Calculated properties

NaAgZnSiTe4 in I-4, no. 82 by PET-OMat-S (machine-learned potential) (remark: doubtful: the cell and its end members may not have kept one structure) => excess enthalpy over a mechanical mixture of I-4 Na2ZnSiTe4 and I-4 Ag2ZnSiTe4 3.255 meV per atom